Computed values

When Ba7In3O2 (Cmmm) is calculated with r2SCAN (remark: without LO-TO splitting), the top zone-centre optical mode is 256 cm⁻¹.